Calculated properties

bare NiSi(010), in the setting Pnma, whose b is the shortest axis, C atom (bonded to 3 H and C) of intact adsorbed BuSH, coverage 0.89 per nm²; PBEsol ΔSCF on r²SCAN+rVV10 geometries (remark: not checked against measurements; the thin slab distorts; the surface is metastable, as it has a lower form; at best metastable, as a reacted form is lower; the hole is probably overscreened in this small cell); core-level C 1s binding-energy shift (relative to C bonded to 3 H and C in gaseous BuSH, after adding the adsorbate-free surface's work function): -1.25 eV
amorphous In-Ga-Zn oxide (In:Ga:Zn = 1:1:2), Zn atom (bonded to 5 O; 3.05 Å from the defect) at interstitial H (charge -1; as a hydroxyl; nearest metals Zn at 2.4 Å, In at 2.6 Å, In at 2.7 Å, Ga at 2.9 Å and Zn at 2.9 Å); HSE06 on r²SCAN geometries (remark: such values missed their lab check; a learned potential made the glass; it may ionize in a larger cell; metals trap two of the electrons, and in HSE06 such forms are almost never as stable as charge +1; includes a lasting rearrangement of the glass); ⁶⁷Zn C_Q: 15.1 MHz
HfN [Fm-3m], Ar trapped at a vacancy of Hf, Ar next to 6 N and 12 Hf; r2SCAN; lowest of the three local vibrational mode energies of Ar (host atoms fixed): 37 meV; Ar LVM energy (middle of 3 modes, fixed host): 37 meV; highest vibrational mode energy ħω of Ar (host atoms fixed): 37 meV
near-interfacial V_O in model 2 of an amorphous SiO2/InGaZnO4 bilayer, both layers amorphous, a-InGaZnO4 side of interface 2, d = 0.5 Å; TASK (remark: one site in one model; a metastable level in HSE06; the glass itself may hold the carrier; the defect moves or rebonds away from this site; the same calculation in HSE06 missed its lab check); Fermi level above the amorphous InGaZnO4 VBM at which charge states +1 and 0 have equal formation energy: 0.13 eV
amorphous multicomponent oxide with In, Ga and Zn cations in a mole ratio of 2:1:3, O atom (bonded to 2 Ga and 2 Zn; 2.29 Å from the defect) at an O vacancy (charge +2; the missing O was bonded to 2 Ga and 2 Zn; nearest metals Ga at 2.1 Å, Zn at 2.2 Å, Zn at 2.4 Å, Ga at 2.4 Å and Zn at 3.2 Å); LAK on r²SCAN geometries (remark: such values missed their lab check; a learned potential made the glass); ¹⁷O quadrupole coupling constant (C_Q): -3.23 MHz
the aqueous cleavage of the Ga-O bond of [Ga(OH)3-OSi(OH)3]⁻ (a cluster model of a silicate of Ga) by OH⁻, 3 further explicit waters, etchant at 1 mol/L, hydrolysis; LC-ωPBE-D3(BJ)/SMD//B3LYP-D4 (remark: this method missed its lab check; the change with temperature is unreliable; continuum solvation is poor at so high a charge; the metal has fewer neighbors than in many solids, so may react far more easily than its film; the metal may hold too few waters; ωB97M-V's barriers on metals are below measured ones; forms with a further bridge, which can be much lower, were left out); per-bond log10 TST rate (rate in s⁻¹) for 1 M etchant at T = 80 °C: 6.1
clean β-Ga2O3(010) surface, surface O atom (bonded to 2 Ga, and to Al of the adsorbate; 0.4 Å above the adsorbate-free surface's top heavy atom) beside reacted AlEt3 (split into C4H10Al (on Ga and O) and C2H5 (on Ga)), surface coverage 0.73 nm⁻²; HSE06 ΔSCF on r²SCAN+rVV10 geometries (remark: its lab check passed, but had no case like this; the surface is metastable, as it has a lower form; other products may be lower); BE(O 1s) relative to E_vac of the surface prior to adsorption (single-line experimental calibration): 537.73 eV; O 1s CLS relative to the substrate component: 1.44 eV
gallium phosphide, Sn on the P site, charge +1, spin 1, about C3v symmetry, nucleus: P with 4 Ga at 2.35 to 2.36 Å, 7.72 Å from the atom with the most spin, mean of 6 alike; DD-PBE0 on HSE06 geometries (remark: the ground state is unsure); N↑ − N↓ in the atom's Voronoi cell: 0.023 electrons
germanium, complex formed by As on a lattice site and Si on a lattice site, at the measured lattice, charge +1, C3v symmetry, atom: the defect's Si, with 3 Ge and 1 As as neighbours; r2SCAN; highest single-atom vibrational wavenumber with all other atoms frozen: 351 cm-1; single-atom vibrational frequency along the axis of intermediate stiffness with all other atoms frozen: 351 cm-1; lowest principal Einstein frequency of the atom with the rest of the lattice held fixed: 320 cm-1
tetragonal niobium trialuminide [I4/mmm, No. 139], Sb on the Nb site, element-rich limits at μi = μi(pure element) or where a vacancy formation energy reaches zero, other compounds neglected; PBEsol on r²SCAN geometries (remark: not checked against measurements); defect formation energy of dissolved Sb, Nb-rich chemical potentials, bulk Sb reference: 4.83 eV; defect formation energy of dissolved Sb, Al-rich chemical potentials, bulk Sb reference: 3.13 eV
hexagonal silicon carbide [P63mc, No. 186], As substituting for Si at the C-core vacancy-type Frank partial dislocation, polytype 4H, Burgers vector b = 1/4[0001], line sense ⟨11-20⟩, fault lying in (0001), best core structure located, defects 12.3 Å apart along the core; r2SCAN (remark: this method missed its lab check in Si); defect–dislocation binding energy for q = +1, positive for attraction: 0.38 eV
bare Al(111) slab, N atom (bonded to 4 Al of the surface) of reacted NF3 (split into N (on Al) and 3 × F (on Al)), surface coverage 0.91 nm⁻²; r²SCAN ΔSCF on r²SCAN+rVV10 geometries (remark: its lab check passed, but had no case like this; other products may be lower); N 1s binding energy (referenced to the Fermi level, calibrated to one measured line): 396.47 eV